Computed values

Calculations on PuBa2S6 in P42/nmc with r2SCAN+rVV10 yield an E(VB) − E(VB−1) in the spin channel of the valence-band maximum of 0.00 eV. Calculations on C6H14Cl2CuN6O4 in P21/c with r2SCAN+rVV10 yield a saturation magnetization of 0.037 T. Calculations on PaFrB2O6 in Pmn21 with DFT-r2SCAN yield a mean Bader charge on francium atoms of 0.92 e, a mean Bader charge on protactinium atoms of 3.08 e, a mean Bader charge on boron atoms of 2.42 e and a mean Bader charge on oxygen atoms of -1.47 e. With r2SCAN+rVV10, we obtain for Y3CBr5 in P-1 a C–C nearest-neighbor distance of 1.42 angstrom, a d_NN(Y–C) of 2.18 angstrom and a d_NN(Y–Br) of 2.77 angstrom. Calculations on ZnCo4Ti in F-43m with DFT-r2SCAN yield an electronic density of states at the Fermi level N(E_F) of 1.07 per eV per atom. Calculations on Ag5Te4 in I4/m with DFT-r2SCAN yield an electronic density of states at the Fermi level N(E_F) of 0.46 per eV per atom. Calculations on CrRh2Sb in I4/mmm with DFT-r2SCAN yield a reflectance at a wavelength of 450 nm of 52 %, a reflectance at a wavelength of 550 nm of 59 %, a reflectance at a wavelength of 633 nm of 61 % and a reflectance at a wavelength of 650 nm of 61 %. With DFT-r2SCAN, we obtain for MgNaRbO2 in C2/c an EFG V_zz (O) of -1.53 ×10²¹ V/m², a quadrupole asymmetry parameter for oxygen of 0.75, a modulus of the oxygen nuclear quadrupole coupling e²Qq/h of 0.947 MHz and a frequency of the uppermost O NQR line of 0.261 MHz. With DFT-r2SCAN, we obtain for Sn3ZnLa3 in C2/m a saturation magnetization of 0.029 T and an electron spin polarisation at ε_F of -5 %. With DFT-r2SCAN, we obtain for Bi2AgF8 in C2/m a ΔE_hull of 49 meV/atom, a cohesive energy of the solid of 3.53 eV/atom, a volumetric mass density of 7.62 g/cm^3 and a ΔE_f with SOC of -2.101 eV/atom. With DFT-r2SCAN, we obtain for PtPd4La in Cmmm a second-order elastic constant C11 of 208 GPa, a second-order elastic constant C12 of 124 GPa, a second-order elastic constant C13 of 102 GPa, a second-order elastic constant C22 of 227 GPa, a second-order elastic constant C23 of 108 GPa and a second-order elastic constant C33 of 249 GPa. With DFT-r2SCAN, we obtain for Al4CuRu3 in Pmmm an electronic density of states at the Fermi level N(E_F) of 0.23 per eV per atom. With DFT-r2SCAN, we obtain for LaMn2Al2C in P4/mmm a bare Drude plasma energy of 2.64 eV, a minimum unscreened plasma energy over polarizations of 2.30 eV, a ħω of the lowest plasmon of 14.19 eV, a −ε_1/ε_2 at 633 nm of 0.09, a solar absorptivity of the opaque material of 46 % and a visible light transmittance of a 10 nm film of 28 %. With DFT-r2SCAN, we obtain for V2SrAs2 in I4/mmm a reflectance at a wavelength of 450 nm of 38 %, a reflectance at a wavelength of 550 nm of 31 %, a reflectance at a wavelength of 633 nm of 39 % and a reflectance at a wavelength of 650 nm of 39 %. Calculations on PuCsBr2Cl6 in P-1 with r2SCAN+rVV10 yield a mean atomic volume of 31 Å³/atom. With r2SCAN+U, we obtain for Co2CuPbF8 in Cmmm a d_NN(Cu–F) of 1.94 angstrom, a d_NN(Co–F) of 2.04 angstrom and a d_NN(Pb–F) of 2.40 angstrom. With DFT-r2SCAN, we obtain for Ba2CaAsO6 in Fm-3m a d_NN(As–O) of 1.84 angstrom, a d_NN(Ca–O) of 2.29 angstrom and a d_NN(Ba–O) of 2.92 angstrom. With DFT-r2SCAN, we obtain for SrScZn4 in P6/mmm a theoretical energy gap of 0.0 eV. Calculations on Ba4OBr6 in P63mc with r2SCAN+rVV10 yield a mean Bader charge on barium atoms of 1.55 e, a mean Bader charge on oxygen atoms of -1.44 e and a mean Bader charge on bromine atoms of -0.79 e. With r2SCAN+rVV10, we obtain for C30H22Cl4CuN8O4 in P-1 a ΔH_f of -0.1 eV/atom. Calculations on C11H9NO2 in P-1 with r2SCAN+rVV10 yield a B/G of 2.97, a speed of longitudinal sound waves of 3.65 km s⁻¹, a shear-wave speed c_s of 1.76 km s⁻¹, an average speed of sound of 1.98 km s⁻¹, a Θ_D of 281 K and an amorphous limit of the lattice thermal conductivity of 0.91 W/(m K). With r2SCAN+rVV10, we obtain for Ba3Au2 in R-3m a 5p-projected electron count per Ba site in the occupied bands of 6.0, an occupied Ba 5p band center relative to the Fermi level of -14.43 eV, a 5d-projected electron count per Au site in the occupied bands of 9.8 and an occupied Au 5d band center relative to the Fermi level of -4.85 eV. Calculations on AuRb5I4 in I4/mmm with r2SCAN+rVV10 yield a hole effective mass in the ab plane of 2.2 m0. With r2SCAN+rVV10, we obtain for C10H14N2O4 in P-1 a ΔH_f of -0.3 eV/atom. Calculations on MnZn3O4 in I-42m with r2SCAN+U yield a bulk modulus B of 142 GPa. With DFT-r2SCAN, we obtain for WCuBa2O6 in I4/mmm a shear modulus of 64.3 GPa, a Young modulus of 165 GPa, a Poisson's ratio of 0.29, a volumetric mass density of 7.61 g/cm^3, a bulk modulus of 119 GPa and an elastic anisotropy (universal index) of 0.62. Calculations on Ga12Mg17 in I-43m with DFT-r2SCAN yield a Ga–Ga nearest-neighbor distance of 2.65 angstrom, a d_NN(Mg–Ga) of 2.82 angstrom and a Mg–Mg nearest-neighbor distance of 3.05 angstrom. With r2SCAN+rVV10, we obtain for BaSn3Sb4 in Pnma an EFG V_zz (Ba) of -0.65 ×10²¹ V/m², a quadrupole asymmetry parameter for barium of 0.12, a modulus of the barium nuclear quadrupole coupling e²Qq/h of 3.71 MHz and a frequency of the uppermost Ba NQR line of 1.86 MHz. With DFT-r2SCAN, we obtain for Pt4IrSc5 in P4/mmm a mean Bader charge on scandium atoms of 1.68 e, a mean Bader charge on iridium atoms of -1.73 e and a mean Bader charge on platinum atoms of -1.66 e. With DFT-r2SCAN, we obtain for Rh4AsP in P4/mmm an EFG V_zz (Rh) of -0.84 ×10²¹ V/m², a quadrupole asymmetry parameter for rhodium of 0.18, an EFG V_zz (As) of 0.89 ×10²¹ V/m², a quadrupole asymmetry parameter for arsenic of 0.00, a modulus of the arsenic nuclear quadrupole coupling e²Qq/h of 6.68 MHz and a frequency of the uppermost As NQR line of 3.34 MHz. With DFT-HSE06, we obtain for PtRh2Te6 in P-31m a theoretical electronic band gap E_g with SOC included of 0.00 eV. Calculations on AuCo4Zr in F-43m with r2SCAN+SOC yield a net spin magnetization of 0.89 T.